Calculated properties

- amorphous InGaZnO4 (cooled at 3 K/ps), In atom (neighbours O at 2.06, 2.18, 2.20, 2.27 and 2.29 Å; nearest metal Zn at 2.92 Å; 2.08 Å from the defect) at an O vacancy (charge +1; the missing O was bonded to 2 In and 1 Ga; nearest metals In at 2.0 Å, Ga at 2.0 Å, In at 2.1 Å, Ga at 3.3 Å and Zn at 3.5 Å): HSE06 on r2SCAN geometries (remark: a learned potential made the glass; it may ionize in a larger cell; this form is never the stable one in HSE06) local s spin magnetization inside the PAW sphere 0.032 electrons, l = 1 projected spin population in the atom's PAW augmentation sphere 0.023 electrons, d-projected spin population within the atomic PAW sphere 0.008 electrons
- Ga-Zn-O in the amorphous phase (Ga:Zn at. ratio 1:1), O atom (neighbours Ga at 1.88 Å (which has 3 O), Ga at 1.91 Å (4 O), Zn at 2.11 Å (4 O); 2.83 Å from the defect) at an O vacancy holding one H (charge 0; as H on metal; the missing O was bonded to 1 Ga and 3 Zn; nearest metals Zn at 2.0 Å, Zn at 2.0 Å, Ga at 2.0 Å, Zn at 2.1 Å and Zn at 3.6 Å): HSE06 on r2SCAN geometries (remark: a learned potential made the glass; this form is never the stable one in HSE06) local s spin magnetization inside the PAW sphere 0.012 electrons, l = 1 projected spin population in the atom's PAW augmentation sphere 0.085 electrons
- amorphous InGaZnO_x (In/Ga/Zn molar ratio 2/1/2), In atom (neighbours O at 2.08, 2.13, 2.15, 2.18, 2.21 and 2.44 Å; nearest metal Zn at 3.09 Å; 4.77 Å from the defect) at an O vacancy (charge +1; the missing O was bonded to 3 In; nearest metals In at 2.1 Å, In at 2.2 Å, In at 2.6 Å, In at 3.3 Å and Zn at 3.5 Å): HSE06 on r2SCAN geometries (remark: a learned potential made the glass; this form is never the stable one in HSE06) local s spin magnetization inside the PAW sphere 0.002 electrons, l = 1 projected spin population in the atom's PAW augmentation sphere 0.001 electrons, d-projected spin population within the atomic PAW sphere 0.000 electrons
- Ga-Zn-O in the amorphous phase (Ga:Zn at. ratio 5:1), O atom (neighbours Ga at 1.84 Å (which has 3 O), Ga at 1.85 Å (4 O), Zn at 2.05 Å (5 O); 3.24 Å from the defect) at an O vacancy (charge +1; the missing O was bonded to 2 Ga and 1 Zn; nearest metals Ga at 1.8 Å, Zn at 2.0 Å, Ga at 2.7 Å, Ga at 3.2 Å and Ga at 3.7 Å): DFT (r2SCAN) (remark: a learned potential made the glass; this form is never the stable one in HSE06) local s spin magnetization inside the PAW sphere 0.004 electrons, l = 1 projected spin population in the atom's PAW augmentation sphere 0.043 electrons